{"formula": "Y4SbS3", "sg": "Cmmm", "xc": "HSE06", "volume [Å³/atom]": 23.0}